Calculated properties

Interstitial O (charge 0; 1.0 Å into the amorphous HfO2 from the interface; nearest its centre are O at 0.0 Å, O at 1.4 Å and Zn at 2.1 Å) in a stack of amorphous HfO2 on amorphous In3GaZn2O8 was studied in PBEsol on HSE06 geometries (remark: atoms' shifts narrowly missed their lab check; one small model of the interface), where its initial-state shift in the 1s binding energy of one oxygen atom caused by the defect centered 1.4 Å away equals 1.95 eV, its initial-state shift in the 2p binding energy of one zinc atom caused by the defect centered 2.1 Å away equals -0.17 eV, its initial-state shift in the 4f binding energy of one hafnium atom caused by the defect centered 2.2 Å away equals 0.08 eV, its initial-state shift in the 1s binding energy of one oxygen atom caused by the defect centered 2.8 Å away equals -0.02 eV, its initial-state shift in the 1s binding energy of one oxygen atom caused by the defect centered 2.9 Å away equals -0.05 eV and its initial-state shift in the 3d binding energy of one indium atom caused by the defect centered 2.9 Å away equals -0.03 eV.

Within PBEsol on HSE06 geometries, an O vacancy with added 2 H (charge +2; 2.4 Å into the β-Ga2O3 from the interface; nearest its centre are Ga at 1.4 Å, H at 1.5 Å and O at 1.7 Å) in a stack of amorphous Al2O3 on β-Ga2O3(-201) (remark: atoms' shifts narrowly missed their lab check; one small model of the interface; the glass has partly ordered) is found to have an initial-state shift in the 1s binding energy of one oxygen atom caused by the defect centered 2.8 Å away of 0.81 eV, an initial-state shift in the 1s binding energy of one oxygen atom caused by the defect centered 3.3 Å away of 0.62 eV, an initial-state shift in the 1s binding energy of one oxygen atom caused by the defect centered 3.4 Å away of 0.60 eV, an initial-state shift in the 1s binding energy of one oxygen atom caused by the defect centered 3.6 Å away of 0.54 eV, an initial-state shift in the 1s binding energy of one oxygen atom caused by the defect centered 3.7 Å away of 2.14 eV and a defect-induced ΔE_B(O 1s) (initial state, averaged over 3 atoms 4.0 Å from the defect center) of 0.56 eV.

Interstitial H (charge +1; 2.4 Å into the amorphous ZrO2 from the interface; nearest its centre are H at 0.0 Å, O at 1.0 Å and O at 1.7 Å) in a stack of a-ZrO2-coated a-Al2O3 was studied in PBEsol on HSE06 geometries (remark: atoms' shifts narrowly missed their lab check; one small model of the interface), where its initial-state shift in the 1s binding energy of one oxygen atom caused by the defect centered 1.0 Å away equals 1.08 eV, its initial-state shift in the 1s binding energy of one oxygen atom caused by the defect centered 1.7 Å away equals 0.33 eV, its initial-state shift in the 1s binding energy of one oxygen atom caused by the defect centered 2.3 Å away equals 0.20 eV, its defect-induced ΔE_B(O 1s) (initial state, averaged over 2 atoms 2.5 Å from the defect center) equals 0.17 eV, its initial-state shift in the 3d binding energy of one zirconium atom caused by the defect centered 2.5 Å away equals 0.43 eV and its initial-state shift in the 3d binding energy of one zirconium atom caused by the defect centered 2.6 Å away equals 0.22 eV.

Within PBEsol on HSE06 geometries, an O vacancy (charge 0; 5.1 Å into the amorphous SiO2 from the interface; nearest its centre are Si at 1.3 Å, Si at 1.3 Å and O at 2.1 Å) in a stack of SiO2/Si3N4 (remark: atoms' shifts narrowly missed their lab check; one small model of the interface) is found to have an initial-state shift in the 1s binding energy of one oxygen atom caused by the defect centered 2.6 Å away of 0.00 eV, an initial-state shift in the 2p binding energy of one silicon atom caused by the defect centered 3.3 Å away of 0.04 eV, an initial-state shift in the 1s binding energy of one oxygen atom caused by the defect centered 3.4 Å away of -0.06 eV, an initial-state shift in the 2p binding energy of one silicon atom caused by the defect centered 3.5 Å away of 0.08 eV, an initial-state shift in the 1s binding energy of one oxygen atom caused by the defect centered 3.7 Å away of -0.07 eV and a defect-induced ΔE_B(O 1s) (initial state, averaged over 2 atoms 3.8 Å from the defect center) of -0.01 eV.

Si on Ga's site with added H (charge +2; 2.6 Å into the amorphous InGaZnO4 from the interface; nearest its centre are O at 0.9 Å, H at 1.3 Å and Si at 1.3 Å) in a stack of amorphous HfO2 on amorphous InGaZnO4 was studied in PBEsol on HSE06 geometries (remark: atoms' shifts narrowly missed their lab check; one small model of the interface; includes a wider rearrangement of the stack), where its initial-state shift in the 1s binding energy of one oxygen atom caused by the defect centered 0.9 Å away equals 0.54 eV, its initial-state shift in the 1s binding energy of one oxygen atom caused by the defect centered 2.0 Å away equals 1.05 eV, its initial-state shift in the 1s binding energy of one oxygen atom caused by the defect centered 2.1 Å away equals 0.87 eV, its initial-state shift in the 1s binding energy of one oxygen atom caused by the defect centered 2.6 Å away equals 0.61 eV, its initial-state shift in the 1s binding energy of one oxygen atom caused by the defect centered 2.7 Å away equals 0.93 eV and its defect-induced ΔE_B(Zn 2p) (initial state, one atom 2.8 Å from the defect center, lower of 2 distinct values there) equals -0.21 eV.

An O vacancy (charge +2; 2.0 Å into the amorphous InGaZn4O7 from the interface; nearest its centre are O at 0.8 Å, Ga at 1.8 Å and Zn at 2.1 Å) in a stack of a-HfO2-coated a-InGaZn4O7 was studied in PBEsol on HSE06 geometries (remark: atoms' shifts narrowly missed their lab check; one small model of the interface; includes a wider rearrangement of the stack; atoms move off their sites), where its initial-state shift in the 1s binding energy of one oxygen atom caused by the defect centered 0.8 Å away equals 0.09 eV, its initial-state shift in the 2p binding energy of one gallium atom caused by the defect centered 1.8 Å away equals 0.89 eV, its initial-state shift in the 2p binding energy of one zinc atom caused by the defect centered 2.1 Å away equals 0.24 eV, its initial-state shift in the 2p binding energy of one zinc atom caused by the defect centered 2.5 Å away equals -0.44 eV, its initial-state shift in the 1s binding energy of one oxygen atom caused by the defect centered 2.7 Å away equals 0.58 eV and its initial-state shift in the 2p binding energy of one zinc atom caused by the defect centered 2.7 Å away equals 0.41 eV.

Within PBEsol on HSE06 geometries, C on O's site with added H (charge +7; 2.9 Å into the amorphous InGa3Zn2O8 from the interface; nearest its centre are O at 0.9 Å, C at 1.5 Å and H at 1.5 Å) in a stack of a-HfO2-coated a-InGa3Zn2O8 (remark: atoms' shifts narrowly missed their lab check; one small model of the interface; includes a wider rearrangement of the stack; an unsure alignment; atoms move off their sites) is found to have a defect-induced ΔE_B(O 1s) (initial state, one atom 4.3 Å from the defect center, lower of 2 distinct values there) of 0.19 eV, an initial-state O 1s BE shift due to the defect for the atom with the higher of 2 distinct values 4.3 Å from its center of 0.39 eV, an initial-state shift in the 3d binding energy of one indium atom caused by the defect centered 4.4 Å away of 0.65 eV, an initial-state shift in the 2p binding energy of one gallium atom caused by the defect centered 4.5 Å away of 0.35 eV and an initial-state shift in the 2p binding energy of one zinc atom caused by the defect centered 4.5 Å away of 0.79 eV.

An O vacancy (charge +2; 4.3 Å into the amorphous SiO2 from the interface; nearest its centre are O at 2.3 Å, O at 2.6 Å and O at 2.6 Å) in a stack of SiO2/GaN(1-100) was studied in PBEsol on HSE06 geometries (remark: atoms' shifts narrowly missed their lab check; one small model of the interface), where its initial-state shift in the 1s binding energy of one oxygen atom caused by the defect centered 2.3 Å away equals 1.38 eV, its defect-induced ΔE_B(O 1s) (initial state, one atom 2.6 Å from the defect center, lower of 2 distinct values there) equals 1.56 eV, its initial-state O 1s BE shift due to the defect for the atom with the higher of 2 distinct values 2.6 Å from its center equals 1.88 eV, its defect-induced ΔE_B(Si 2p) (initial state, one atom 2.7 Å from the defect center, lower of 2 distinct values there) equals 1.67 eV, its initial-state Si 2p BE shift due to the defect for the atom with the higher of 2 distinct values 2.7 Å from its center equals 2.25 eV and its initial-state shift in the 1s binding energy of one oxygen atom caused by the defect centered 2.8 Å away equals 1.83 eV.